{"formula": "gas-phase reaction of Sc(N(CH3)2)3 with HBr to form Sc(N(CH3)2)2Br and HN(CH3)2", "xc": "collision theory for hard spheres 5 Å across", "remark": "not checked against measurements; no saddle was found, and the real rate may be far lower; the pair may be trapped as a complex", "log10 of the upper-bound bimolecular rate constant in cm³/(molecule·s) at 100 °C (high-pressure limit)": -9.5, "log10 of the upper-bound bimolecular rate constant in cm³/(molecule·s) at 200 °C (high-pressure limit)": -9.5, "log10 of the upper-bound bimolecular rate constant in cm³/(molecule·s) at 300 °C (high-pressure limit)": -9.4, "log10 of the upper-bound bimolecular rate constant in cm³/(molecule·s) at 400 °C (high-pressure limit)": -9.4}